Calculated properties

When gaseous BaI⁺ (singlet, cation of: barium monoiodide) is calculated with ωB97X-D3(BJ) (remark: the ion may have a lower form), the d(Ba–I) is 2.840 angstrom.